{"formula": "trigonal BaGe4O9", "sg": "P321, #150", "xc": "Boltzmann equation in the hybrid HSE06", "mean width of the phonons, as a share of their frequency, at 300 K by the Boltzmann equation in HSE06 [%]": 1.40}
{"formula": "Pb2Sn2Sb2Te", "sg": "R-3m", "xc": "r2SCAN, from the optical spectrum", "plasma energy of the free electrons [eV]": 2.17}
{"formula": "triclinic CrTi2V2O8", "sg": "P1, #1", "xc": "r2SCAN+U", "formation energy [eV per atom]": -2.80}
{"formula": "Sr2Ca2Dy2NiAl2O11", "sg": "C2/m", "xc": "HSE", "remark": "4f levels left out", "computed least direct gap [eV]": 4.63}
{"formula": "rhombohedral GaGeSiP", "sg": "R3m, #160", "case": "temperature: 300, grain: 20", "xc": "r²SCAN", "lattice thermal conductivity along c at 300 K by the Boltzmann equation in r2SCAN [W/(m K)]": 80.33}
{"formula": "trigonal HfNb5", "sg": "P-3m1, #164", "xc": "r2SCAN+rVV10", "volume [Å³ per atom]": 18.5}
{"formula": "TiTaC2", "sg": "P42/mmc", "xc": "r²SCAN", "root-mean-square Fermi velocity [10⁵ m/s]": 7.10, "plasma frequency along a [eV]": 6.31, "plasma frequency along b [eV]": 6.31, "plasma frequency along c [eV]": 4.94}
{"formula": "CuP2", "sg": "P21/c", "xc": "r²SCAN", "shear modulus [GPa]": 58.9, "Young's modulus [GPa]": 147}
{"formula": "rhombohedral Dy3Er3Pb2B2", "sg": "R-3m, #166", "xc": "r²SCAN", "remark": "4f moments left out", "magnetic moment [μB per atom]": 0.00}
{"formula": "ZnThN2", "sg": "Pnma", "xc": "HSE", "magnetic moment [μB per atom]": 0.00}
{"formula": "orthorhombic ZnZrN2", "sg": "Pmc2_1, #26", "xc": "r²SCAN", "shear modulus [GPa]": 44.5, "Young's modulus [GPa]": 121}
{"formula": "monoclinic Po2Te", "sg": "C2/m, #12", "xc": "r²SCAN", "volume [Å³ per atom]": 37.3}
{"formula": "orthorhombic LiInSb4", "sg": "F222, #22", "xc": "HSE", "computed least direct gap [eV]": 1.33}
{"formula": "cubic perovskite BaSiO3", "xc": "HSE", "computed least direct gap [eV]": 3.16}
{"formula": "tetragonal SrMg3SnN4", "sg": "P4_2/m, #84", "case": "gap: HSE06, wavelength: 193, period: 100, width: 30, height: 150", "xc": "Meep, on r2SCAN with the gap of HSE06", "wire-grid extinction ratio at 193 nm [dB]": 39.2, "wire-grid transmittance at 193 nm [%]": 29}
{"formula": "tetragonal ZnBeO2 (102) surface", "sg": "I-42d, #122", "xc": "r²SCAN", "surface energy [J/m²]": 1.31}